Calculated properties

Task: estimate the r2SCAN result for the (11-21) surface of Li3LaPd2 (P6/mmm).
Answer: γ_surf 0.77 J/m²

Task: estimate the r²SCAN+rVV10 result for the (211) surface of Ba2Ga3Ge (Pmm2).
Answer: γ_surf 0.89 J/m²

Q: What does r2SCAN give for the (116) face of CaMg8Hg3Zn4S16 (I-4m2)?
A: The γ_surf is 0.71 J/m².

Q: What does r2SCAN give for the (100) face of ZrPt2Cu (Pmmn)?
A: The γ_surf is 1.72 J/m².

Task: estimate the r2SCAN result for the (131) face of TiTaSi (Fddd).
Answer: γ_surf 2.59 J/m²

Task: estimate the r2SCAN result for the (20-21) face of SrLaPt8B2 (P6/mmm).
Answer: γ_surf 1.59 J/m²

Q: What does r²SCAN+rVV10 give for the (100) face of La4Zn2O (Fd-3m)?
A: The γ_surf is 1.10 J/m².

Task: estimate the r2SCAN result for the (0001) face of Pd6S (P-31c).
Answer: γ_surf 1.24 J/m²